Computed values

Nb2LiKS6 (space group R3), (10-10)-plane biaxial strain: +3%, cell clamped out of plane by HSE06 hybrid DFT -> calculated bandgap energy 2.1 eV
HfSiO4 (space group F-43m), -1.2% uniaxial strain along [110] by HSE06 hybrid DFT -> calculated bandgap energy 6.3 eV [experiment: unstrained HfSiO4 (amorphous): band gap = 6.0 eV]
Ru6TiScB (space group P42/mmc) by DFT (PBEsol) -> calculated bandgap energy 0.0 eV
Al4Fe5Ge (space group P4/mmm) by DFT (PBEsol) -> calculated bandgap energy 0.0 eV
theta-Al2O3, uniaxial strain ∥ [100]: +3.6%, transverse dimensions constant by HSE06 hybrid DFT -> calculated bandgap energy 6.3 eV [experiment: unstrained Al2O3 (θ, C2/m): band gap = 7.4 eV]
B19 IrW, +1.12% shear deformation between [001] and [100] by HSE06 hybrid DFT -> calculated bandgap energy 0.0 eV
Mo2SSe2Te (space group P3m1), +1% equibiaxial strain in (0001) by GLLB-SC -> calculated bandgap energy 0.5 eV
Cs5AuO2Te (space group P4/mmm) by MVS -> calculated bandgap energy 1.5 eV
C16H4F10N4 (space group P-1), at 4 GPa by HSE06+D3(BJ) -> calculated bandgap energy 3.0 eV
Ta5Hf4Ni (space group P4/mmm) by HISS -> calculated bandgap energy 0.0 eV
Mn4WHf (space group F-43m), under uniaxial strain of +4.5% in the [111] direction by OFR2 -> calculated bandgap energy 0.0 eV
Mo2Nb2S5Se3 (space group P3m1), at 3 GPa by HSE06+D3(BJ) -> calculated bandgap energy 0.0 eV
C14H14N4O4 (space group P-1) by DFT-LDA -> calculated bandgap energy 1.5 eV
Co4VHf3 (space group P4/mmm), -1% equibiaxial strain in (001) by DFT (PBEsol) -> calculated bandgap energy 0.0 eV
C14H4Se12 (space group P21) by HSE06+D3 -> calculated bandgap energy 2.0 eV
ZrHfBa2F12 (space group C222), +1% equibiaxial strain in (100) by M08-SO -> calculated bandgap energy 12.3 eV